Simulation summary

According to Ziman's formula (on r2SCAN's electron-phonon coupling, with PBEsol's spin-orbit correction), tetragonal Pt<sub>3</sub>SrAs [#99] has a phonon-limited TCR at room temperature (r2SCAN, including any SOC correction) of 0.344 % per K.
At the Ziman's formula (on r2SCAN's electron-phonon coupling, with PBEsol's spin-orbit correction) level, orthorhombic IrScSi [#62] shows a phonon-limited TCR at room temperature (r2SCAN, including any SOC correction) of 0.386 % per K.
According to Ziman's formula (on r2SCAN's electron-phonon coupling, with PBEsol's spin-orbit correction), tetragonal In<sub>3</sub>AuZr<sub>4</sub> [#123] has a phonon-limited TCR at room temperature (r2SCAN, including any SOC correction) of 0.352 % per K.
According to Ziman's formula (on r2SCAN's electron-phonon coupling, with PBEsol's spin-orbit correction), Ta2Co [I4/mcm] has a phonon-limited TCR at room temperature (r2SCAN, including any SOC correction) of 0.360 % per K.